Calculated properties

[HISS] tetragonal BFe2, Sb replacing Fe (SbFe), substitution level 1/16: N(E) within ~0.4 eV of E_F = 0.211 states/eV per atom, near-E_F spin polarization = -20.49 %, net spin magnetisation per cell = 41.04 μB, maximum local spin moment = 3.126 μB
[r2SCAN meta-GGA] orthorhombic CuInNi2 in Cmcm: average distance d_avg from Ni to the 12 nearest atoms = 2.631 Å
[DFT (PBEsol)] tetragonal Ca6Cu2N4OS in I4/mmm: N(E) within ~0.4 eV of E_F = 0.464 states/eV per atom, shear modulus (VRH average) = 46.66 GPa, E_Hill = 118.3 GPa, highest zone-center phonon frequency of the computed cell = 681.7 1/cm, ΔE_mix vs. P4/mmm Ca3CuN2O and P4/mmm Ca3CuN2S = 22.51 meV/atom, Poisson's ratio from the Hill-averaged bulk and shear moduli = 0.268
[r2SCAN meta-GGA] AgBS2, (001) film, about 9 Å thick (on the ordered crystal's own axes), with O for the outermost S: E_vac − E_VBM = 6.40 eV
[DFT-LDA] trigonal S5Se3VW3 in P3m1: N(E) within ~0.4 eV of E_F = 0.218 states/eV per atom, near-E_F spin polarization = -4.71 %, maximum local spin moment = 0.492 μB
[DFT-LDA] hexagonal AsCa3P2 in P-62m, Ga replacing As (GaAs), substitution level 1/6 (remark: doubtful: the moment doesn't fit the electron count, so bands are partly filled on this k-mesh): net spin magnetisation per cell = 1.731 μB, maximum local spin moment = 0.215 μB
[rSCAN] monoclinic CGe7Si5Sn3 in Cm, neutral Si vacancy defect (VSi) (site 3 of 5), simulation box of 48 atoms: N(E) within ~0.4 eV of E_F = 0.156 states/eV per atom
[r2SCAN meta-GGA] trigonal Co8Nb2TaW in P3m1, neutral Co vacancy defect (VCo) (site 2 of 4), simulation box of 36 atoms: N(E) within ~0.4 eV of E_F = 1.155 states/eV per atom, near-E_F spin polarization = -19.61 %, net spin magnetisation per cell = 35.44 μB, maximum local spin moment = 1.709 μB
[r2SCAN+D3(BJ)] tetragonal CuO2Sr, Ce replacing Sr (CeSr), substitution level 1/8 (remark: doubtful): N(E) within ~0.4 eV of E_F = 0.261 states/eV per atom
[HSE06 hybrid DFT] monoclinic ordered Cd0.6Zn0.4S in Cm: theoretical VBM–CBM gap = 2.44 eV
[HSE06 hybrid DFT] tetragonal Ag5Ca2Zn2 in P4/mmm, neutral antisite Zn on the Ca sublattice (ZnCa) (12-fold site), simulation box of 36 atoms: N(E) within ~0.4 eV of E_F = 0.317 states/eV per atom
[HISS] ZnReF6 in R-3, (11-20) surface, 7.8 Å film (remark: doubtful: it includes the strain energy of another functional's geometry): E_surf = 0.77 J/m^2